Computed values

r2SCAN meta-GGA predicts that orthorhombic LaAuSi$_2$ in Cmcm has a shear modulus μ of 53.3 GPa, an E of 136 GPa, a Poisson's ratio (μ) of 0.28, a crystallographic density D$_x$ of 7.97 g/cm3, a B of 100 GPa and an elastic anisotropy (universal index) of 0.22.